Computed values

Compound  System  Functional  Remark  Mean O 1s core-level binding-energy shift over 19 sites (relative to the O mean in the defect-free film) [eV]  O 1s core-level binding energy shift relative to the O average in the defect-free film (minimum over 19 sites) [eV]  O 1s core-level binding energy shift relative to the O average in the defect-free film (maximum over 19 sites) [eV]
amorphous InGaZnO4 (cooled at 3 K/ps)  O atom (of those within 4 Å) whose 1s level changes most at an O vacancy holding one H (charge -1; with two electrons trapped on metals)  HSE06 ΔSCF on r²SCAN geometries  not checked against measurements; a learned potential made the glass; without the cell's charged background, about 0.2 eV higher per unit of positive charge; some sites may ionize in a larger cell; some sites include a lasting rearrangement of the glass; most sites are probably less stable than at charge +1  -0.38  -1.24  0.41